Computed values

r²SCAN with HSE06 band edges gives La3Hf/HfSiO4 (remark: a learned potential made the glass; doubtful) a hole barrier of 5.12 eV. r²SCAN+rVV10 predicts that ThTe [Pm-3m] has a net moment of 0.0 μB per atom. r²SCAN+rVV10 with HSE06 band edges gives hexagonal MgMoN2(10-14) covered by cubic LiF(100), fit 2 a valence offset (film less substrate) of -6.69 eV and a conduction offset (film less substrate) of 3.88 eV. r²SCAN+rVV10 gives cubic Ag(111) on a cubic BAs(111)A substrate, fit 3 a shortest distance across of 2.25 Å and an interface dipole of 0.315 eV. r²SCAN+rVV10 with HSE06 band edges gives orthorhombic AlInN2(010) [wurtzite (10-10)] covered by hexagonal AlN(11-20) a valence offset (film less substrate) of -0.929 eV and a conduction offset (film less substrate) of 2.20 eV. r²SCAN+rVV10 with HSE06 band edges predicts that the rhombohedral PtCoO2(01-12)/rhombohedral LiRhO2(10-14) interface (remark: this method failed a lab check: a barrier's change between two metals on one substrate) has an electron barrier of 1.91 eV and a hole barrier of 1.47 eV. r²SCAN+rVV10 predicts that cubic Ag(100) on a rhombohedral Ba2BiSbO6(11-20) substrate has a shortest distance across of 2.26 Å and an interface dipole of -0.0918 eV. r²SCAN+rVV10 with HSE06 band edges predicts that trigonal Ba3MgNb2O9(0001) covered by hexagonal ZnO(11-20) has a valence offset (film less substrate) of 0.828 eV and a conduction offset (film less substrate) of -0.909 eV. r²SCAN+rVV10 with HSE06 band edges predicts that cubic Si(100) covered by cubic LaN(100), fit 3 has a valence offset (film less substrate) of -0.685 eV and a conduction offset (film less substrate) of -1.16 eV. r²SCAN+rVV10 gives hexagonal Zn(10-10) on a rhombohedral TeO3(01-12) substrate (remark: this method failed a lab check: work of separation) a work of separation of 3.10 J/m². r²SCAN+rVV10 predicts that hexagonal CdSe(11-20) on a tetragonal ZrO2(001) substrate has a work of separation of 0.484 J/m², a shortest distance across of 2.31 Å and an interface dipole of -0.392 eV. r²SCAN+rVV10 with HSE06 band edges gives monoclinic BiVO4(010) covered by cubic MgS(100) a valence offset (film less substrate) of 1.75 eV and a conduction offset (film less substrate) of 2.45 eV. r²SCAN+rVV10 with HSE06 band edges gives P-43m Cu3TaTe4(110) on R-3 CaSnO3(01-12) a valence offset (film less substrate) of 2.63 eV and a conduction offset (film less substrate) of -0.538 eV. r2SCAN predicts that La8Bi5Te [I-4, no. 82] has a net moment of 0.3 μB per atom. r²SCAN+rVV10 predicts that tetragonal Pb2ZrTiO6(110) [perovskite (100)] on a tetragonal BaSrTi2O6(110) [perovskite (100)] substrate has a work of separation of 2.44 J/m² and a shortest distance across of 2.18 Å. r²SCAN+rVV10 gives tetragonal Sr2Nb5O9(001) on a tetragonal HfSiO4(110) substrate a shortest distance across of 2.30 Å and an interface dipole of -0.825 eV. r2SCAN predicts that CuAlTe2 [I-42d] has a strain at the best match to Si(001) that keeps its symmetry of 9.9 %, a smallest cell that fits Si(001) within 2% of 74 Å², a strain at the best simple match to Si(001) that keeps its symmetry of 9.89 % and a strain at the best simple match to Si(001) of 9.9 %. r²SCAN+rVV10 gives Fm-3m Ag(111) on Pnnm CaBr2(110) (remark: this method failed a lab check: work of separation) a work of separation of 0.346 J/m². r²SCAN+rVV10 gives orthorhombic AlGaN2(100) [wurtzite (11-20)] on a monoclinic Lu2WO6(101) substrate, fit 2 a work of separation of 3.09 J/m², a shortest distance across of 1.71 Å and an interface dipole of -1.45 eV. r²SCAN+rVV10 predicts that tetragonal SrO2(001) on an orthorhombic BaSiO3(001) substrate has a work of separation of 0.570 J/m², a shortest distance across of 2.52 Å and an interface dipole of 0.570 eV. r²SCAN+rVV10 gives cubic Au(111) on a rhombohedral RbLaSe2(10-14) substrate, fit 2 (remark: this method failed a lab check: work of separation) a work of separation of 0.831 J/m². r²SCAN+rVV10 with HSE06 band edges gives cubic Ge(111) covered by cubic HgF2(111) a valence offset (film less substrate) of -1.88 eV and a conduction offset (film less substrate) of -0.0691 eV. r2SCAN predicts that dinickel nitride [P4/mmm, no. 123] has a bulk modulus of 248 GPa. r²SCAN+rVV10 with HSE06 band edges predicts that Cmcm CrB(111) on I4/mmm Ba2ZrS4(001) (remark: this method failed a lab check: a barrier's change between two metals on one substrate) has an electron barrier of -0.995 eV and a hole barrier of 2.36 eV. r²SCAN+rVV10 gives cubic Au(111) on a rhombohedral MnTiO3(0001) substrate (remark: this method failed a lab check: work of separation) a work of separation of 1.14 J/m². r²SCAN+rVV10 predicts that tetragonal MnPt(001) on a cubic Cu(100) substrate has a work of separation of 3.51 J/m², a shortest distance across of 2.44 Å and a contact potential of 0.579 eV. r²SCAN with HSE06 band edges gives TiGe2 on CdS(0001) (remark: this method failed a lab check: a barrier's change between two contacts on one III–V crystal; this method failed a lab check: a barrier's change between two nitrides or other such compounds on Si or Ge) an electron barrier of -0.113 eV and a hole barrier of 2.28 eV. r²SCAN+rVV10 gives Pm-3m TbMg(100) on P-6m2 WC(10-11), fit 3 a work of separation of 3.78 J/m², a shortest distance across of 2.47 Å and a contact potential of -1.34 eV. r²SCAN+rVV10 gives orthorhombic Ca2GeO4(100) on a hexagonal BeO(10-10) substrate a work of separation of 0.824 J/m², a shortest distance across of 1.68 Å and an interface dipole of -1.85 eV. r²SCAN+rVV10 gives rhombohedral MgCN2(01-12) on a tetragonal Ba4As2O(001) substrate a work of separation of 0.684 J/m², a shortest distance across of 2.74 Å and an interface dipole of 1.04 eV. r²SCAN+rVV10 gives Im-3m Na(100) on P21/m HfTe3(001) a work of separation of 0.964 J/m², a shortest distance across of 3.10 Å and a contact potential of -2.19 eV. r²SCAN+rVV10 predicts that cubic Ag(110) on a cubic Rb2SnCl6(110) substrate (remark: this method failed a lab check: work of separation) has a work of separation of 0.707 J/m².